Task: estimate the HSE06 result for TlNa<sub>3</sub>I<sub>4</sub> (Cmmm, #65).
Answer: theoretical E<sub>g</sub> (direct) 4.04 eV

Q: What does optB86b-vdW give for SnY<sub>2</sub>I<sub>2</sub> (R-3m, #166)?
A: The total magnetic moment per atom is 0.0 μB per atom.

Q: What does our DFT code (PBEsol) give for polar orthorhombic HfO<sub>2</sub> in the −2 charge state with 2 Hf and 1 O removed and 1 La and 1 Zr added (configuration 04679a)?
A: The relative energy (starting structure = 0) is -0.45 eV.

Q: What does our DFT code (PBEsol) give for MoTe2: monolayer MoTe2 with 1 N, 1 O and 1 H added, and 1 Mo removed, structure a62188?
A: The relative energy (starting structure = 0) is -2.88 eV.

Task: estimate the PBEsol (on a learned potential's structures, which DFT didn't relax again where its forces were small, with any size correction from that potential's own relaxations) result for CaNa<sub>2</sub>Cl<sub>4</sub> (Pbam, #55) (ion: Na, by: vacancy, directions: 1).
Answer: Na vacancy migration barrier 0.17 eV

Q: What does PBEsol give for Ge(111) with mixed Br/Cl/NH<sub>2</sub> termination (1/3 ML each) under +0.5% strain?
A: The grafting energy is -0.303 eV per site.

Task: estimate the PBE result for the (10-14) surface of Ti<sub>2</sub>CsS<sub>4</sub> (R-3m, #166).
Answer: specific surface energy 0.2 J/m2

Task: estimate the the study of a defect (r2SCAN, against HSE06's band edges) result for interstitial H in NaLaTe2 (R-3m).
Answer: defect formation energy E<sub>f</sub> (E<sub>F</sub> at midgap, most favorable chemical potentials) 1.74 eV and H⁺ interstitial formation energy at the valence band edge 0.85 eV

Q: What does DD-r2SCANH with spin-orbit coupling give for RbMgCl3 (Pm-3m)?
A: The theoretical bandgap is 8.0 eV.

Q: What does RPBE with the computational hydrogen electrode give for Pd/Ir(111) at −2% strain?
A: The overpotential for oxygen electroreduction is 0.611 V.

Task: estimate the r2SCAN result for EuIr2As2 (P4/nmm).
Answer: volume per atom 18 Å³/atom

Task: estimate the r2SCAN result for thortveitite-type yttrium disilicate.
Answer: enthalpy of formation -3.5 eV/atom

Task: estimate the HSE06 result for gadolinium cuprate (I4/mmm, #139).
Answer: E<sub>g</sub> (HSE06) 2.49 eV
As measured, it has an optical gap of 1.36 eV.

Q: What does r2SCAN give for Zn<sub>2</sub>AuRh (I4/mmm, #139)?
A: The total magnetic moment per atom is 0.0 μB per atom.

Task: estimate the DFT code (r2SCAN) result for sodium-doped SnSe with a dopant concentration of 10^17.4 cm⁻³, grown at 610 °C and anion share 1 (remark: in holes, at the solubility limit).
Answer: doping limit in cm⁻³ (log10) 20.56

Task: estimate the r2SCAN result for lanthanum monosulfide (P6<sub>3</sub>/mmc, #194).
Answer: total magnetic moment per atom 0.0 μB per atom

Task: estimate the r2SCAN+rVV10 result for the (0001) surface of PaCsO<sub>3</sub> (R-3, #148).
Answer: specific surface energy 0.2 J/m2

Task: estimate the r2SCAN result for ZrOSe (P4/nmm, #129).
Answer: Wulff-shape surface energy Σγ_hkl A<sub>hkl</sub>/ΣA_hkl 0.31 J/m2, area fraction of the dominant facet family in the Wulff shape 79 %, equilibrium morphology flatness 6.98, elongation of the Wulff shape 1, sphericity (Wulff construction) 0.53 and E<sub>f</sub> of a 5 nm nanoparticle -2.534 eV/atom

Q: What does our DFT code (PBE) give for Ir(111) at +2% strain, 150 °C?
A: The mean d-band energy is -2.31 eV, the minimum exchange energy with the second layer is 0.00 eV, the ΔE for CO adsorption is -1.94 eV, the ν(M–CO) of atop CO is 516 cm^-1 and the stretching frequency ν(C–O) for top-site CO is 2044 cm^-1.

Q: What does HSE06+D3 give for In<sub>2</sub>ZnTe<sub>2</sub>O<sub>10</sub> (P4<sub>2</sub>/mnm, #136)?
A: The volume per atom is 12 Å³/atom.

Task: estimate the r2SCAN result for AlTiPd<sub>2</sub> (P6<sub>3</sub>/mmc, #194).
Answer: volume per atom 16 Å³/atom

Q: What does HSE06, with the vacuum from r2SCAN+rVV10 give for the (100) surface of NbICl (F-43m, #216)?
A: The HSE06 depth of the valence band maximum below the vacuum level is 4.68 eV and the hybrid-functional (HSE06) electron affinity at the most stable facet is 2.48 eV.

Task: estimate the r2SCAN result for the Si(001) surface with an additional 1 P and 1 H (configuration 19180a).
Answer: relative energy (starting structure = 0) -2.40 eV

Task: estimate the r2SCAN+U result for a neutral O vacancy in MoTeO6 (R-3) (O-rich).
Answer: ΔE<sub>f</sub> 1.6 eV

Task: estimate the r2SCAN+rVV10 result for MgLaSb<sub>2</sub> (P4/nmm, #129).
Answer: total magnetic moment per atom 0.1 μB per atom

Q: What does r2SCAN+rVV10 give for Ir<sub>3</sub>CsGe<sub>5</sub> (P6/mmm, #191)?
A: The ρ is 8.49 g/cc, the energy relative to competing phases is 330 meV atom⁻¹, the cohesive energy of the solid is 4.89 eV/atom and the electronic DOS g(E<sub>F</sub>) is 0.42 per eV per atom.

Q: What does PBE give for the (111) surface of UPa<sub>3</sub> (Pm-3m, #221)?
A: The specific surface energy is 1.5 J/m2.

Q: What does r2SCAN give for the (10-12) surface of Pr3Al4Si6 (P-3m1)?
A: The specific surface energy is 0.8 J/m2.

Task: estimate the VASP (PBEsol with hybrid band edges) result for ZnTe–CdTe mixed crystal with 35% CdTe and As impurities at a density of 10^17.8 cm⁻³ (growth conditions: 800 °C, anion share 0.6).
Answer: log10 of the p-type carrier density in 1/cm³ 17.64, acceptor binding energy 0.0577 eV, log10 of the compensating charge density in cm⁻³ 14.92 and supersaturation of the dopant -0.215 eV

Q: What does r2SCAN give for Bi<sub>2</sub>CuLa (Cmcm, #63)?
A: The enthalpy of formation is -0.4 eV/atom.

Task: estimate the r2SCAN result for IrLaSi<sub>2</sub> (Cmcm, #63).
Answer: volume per atom 19 Å³/atom

Q: What does r2SCAN give for VTiN<sub>2</sub> (R-3m, #166)?
A: The ρ is 5.68 g/cc, the energy relative to competing phases is 27 meV atom⁻¹, the cohesive energy of the solid is 6.35 eV/atom and the electronic DOS g(E<sub>F</sub>) is 0.12 per eV per atom.